Computed values

an isolated neutral Be–Cu atom pair (lowest-energy state found, classical scattering from the repulsive branch, as a function of c.m. collision energy) was studied in scalar-relativistic ωB97M-V (remark: not checked against measurements), where its diffusion cross section at 100 eV equals 1.69 Å², its diffusion cross section at 300 eV equals 0.916 Å², its diffusion cross section at 1000 eV equals 0.385 Å² and its diffusion cross section at 3000 eV equals 0.153 Å². Within one-shot HSE06 on r2SCAN+rVV10 orbitals and geometries, an unsupported (001) nanosheet comprising 6 cationic layers of orthorhombic Pca21-ZrO2 (P along [001], 1×2 supercell, 2 each of OH⁻ on the (+) polar surface and H⁺ on the (−) polar surface, Zr-site doping with 2 Al plus 1 O vacancy per 53 Å² supercell, Al in cation layer 1 counted from the (+) surface) (remark: the same calculation in r2SCAN+rVV10 missed its lab check; includes a lasting rearrangement of the host; the doped film is only metastable with the dopants in the middle) is found to have a segregation energy E_seg relative to the slab centre (negative = favourable) of -0.684 eV per Al. *AlH2 → *AlH + *H on the Al/Ir-terminated IrAl(110) facet was studied in rev-vdW-DF2 (remark: this method puts whole depositions too far uphill; a bond is so stretched that an adsorbate may be little more than its pieces), where its reaction energy for separately adsorbed reactants and products equals -0.08 eV. A P atom occupying an O lattice site in indium gallium zinc oxide (InGaZnO4) (P2/m) (ordered cation arrangement, at the O site with 3 In and 1 Zn nearest neighbours, mean distance 2.12 Å, net magnetization 0 μB in charge state +7 and 1 μB in charge state +6, metastable structure in charge state +6) was studied in HSE06 (remark: it has rearranged away from the named sites; one charge is never the lowest (negative U); an unsure charge correction; from an extrapolated curve; such values missed their lab check), where its reorganisation energy λ for q = +6, starting at the q = +7 equilibrium geometry equals 1.04 eV and its Huang–Rhys factor S for relaxation in charge state +6 from the geometry of charge state +7 equals 53. Within transition-state theory on rev-vdW-DF2//r2SCAN+rVV10, MoOCl4 adsorbed on adsorbate-free (010) face of NiSi (Miller indices referred to the Pnma cell with b shortest) (A = 1.13 nm², P = 10 Pa) (remark: not checked against measurements; the slab has a lower form) is found to have a log10 of the equilibrium fractional coverage of the molecular (non-dissociated) precursor state at 250 °C, ignoring its reactions of 0.0. Within transition-state theory on r2SCAN+rVV10, the reaction MoO2Cl2 → MoO2Cl* + Cl* at a full inhibitor layer of 3-hexyne (bound by hexyne → C6H9* + ½ H2; 3.3 per nm²), less one molecule per cell, on clean Mo(110) (A = 1.54 nm², P = 10 Pa) (remark: not checked against measurements; an unconfirmed saddle; other bonds change too; with estimated vibrations) is found to have a lg(k_rev/s⁻¹), T = 400 °C of 8.5. an isolated pair of neutral N and Cu atoms (lowest electronic state found, head-on collision, by centre-of-mass energy) was studied in scalar-relativistic PBE0 (remark: not checked against measurements), where its distance of closest approach at 1000 eV equals 0.3699 Å and its distance of closest approach at 3000 eV equals 0.2288 Å. Within r²SCAN, the Σ3 (55-7)/(-1-13)[1-10] asymmetric tilt grain boundary in rock-salt MgO is found to have a largest interstitial void radius, measured to the nearest nucleus of 2.17 Å. the Ruddlesden-Popper phase Sr3Hf2O7 (pseudomorphic (001) layer, equibiaxial strain -2%, crystal symmetry C2/c) was studied in DD-PBE0 on r2SCAN+rVV10 geometries (remark: not checked against measurements), where its calculated band gap Eg equals 6.5 eV. An ordered monolayer of the phosphonic acid C8H19O3P (R-PO(OH)2 → RPO3H* + ½ H2, R = octyl) on unmodified TiN (100) surface (surface density 3.2 molecules per nm², 2 in each cell) was studied in rev-vdW-DF2 (remark: not checked against measurements), where its ΔE_rxn per molecule (vs uncoated surface + gas, negative if favourable) equals -3.57 eV, its SAM formation energy per area vs the unfunctionalized surface and gas-phase precursor (favorable when negative) equals -11.4 eV/nm² and its WF of the uncoated surface equals 3.18 eV. Within a collision-limit estimate on PBE0-D3(BJ), the gas-phase reaction ReO3Me → ReO3 + Me (remark: not checked against measurements) is found to have an upper-limit estimate of log10(k∞ / s⁻¹) at T = 200 °C of -18.4, an upper-limit estimate of log10(k∞ / s⁻¹) at T = 300 °C of -11.9 and an upper-limit estimate of log10(k∞ / s⁻¹) at T = 400 °C of -7.4. Within r2SCAN+rVV10, dicobalt hexacarbonyl tert-butylacetylene adsorbed on a free monolayer of MoS2 (not dissociated, surface concentration 0.72E14 cm-2) is found to have a net charge of the adsorbed species by Bader partitioning of -0.03 e and a change in vacuum level on adsorption of 0.19 eV. Within transition-state theory on optB88-vdW//r2SCAN+rVV10, the reaction N-H* + Mo(NtBu)2(NMe2)2 → N-Mo(NtBu)2(NMe2)* + HNMe2 (Mo(NtBu)2(NMe2)2 = bis(tert-butylimido)bis(dimethylamido)molybdenum) at a full inhibitor layer of acetic acid (bound by AcOH + NH2* → C2H3O2* + NH3; 4.3 per nm²), less one molecule per cell, on a-Si3N4 surface bearing 4.3 NH2 groups and 4.3 NH groups per nm² (A = 1.16 nm², P = 10 Pa) (remark: not checked against measurements; an unconfirmed saddle; its edge-sharing tetrahedra may be unusually reactive; one patch of a glass that a learned potential made; the slab has a lower form; with estimated vibrations) is found to have an Arrhenius activation energy Ea with the adsorbed state as initial state, T = 250 °C of 1.63 eV, a log10(k/s⁻¹) from the adsorbed state at 250 °C of -6.4, a lg(k_rev/s⁻¹), T = 250 °C of 9.8 and a base-10 logarithm of the reactive sticking coefficient, 250 °C of -15.0. Within r2SCAN+rVV10, an isolated slab of 6 cation layers cleaved from bulk rutile SnO2 (P42/mnm) along the (101) plane (with 1 adsorbed HF per face in a 27 Å² surface unit cell) (remark: not checked against measurements; sensitive to the arrangement of H) is found to have an absolute vacuum-level difference between the two surfaces of 0.00 eV and an ionization potential change ΔI compared with the bare slab (bulk valence band top to vacuum level, both faces averaged) of 0.61 eV. CHCHCHCCHCHC(ads) → CCHCHCCHCHC(ads) + H(ads) on the Rh(211) surface was studied in optB88-vdW//rev-vdW-DF2 (remark: not checked against measurements), where its reaction energy for separately adsorbed reactants and products equals -0.55 eV. Within scalar-relativistic r2SCAN, an isolated neutral Ga–Zr atom pair (lowest-energy state found, zero impact parameter, as a function of c.m. collision energy) (remark: not checked against measurements) is found to have a distance of closest approach at 300 eV of 0.830 Å, a distance of closest approach at 1000 eV of 0.611 Å and a distance of closest approach at 3000 eV of 0.4313 Å.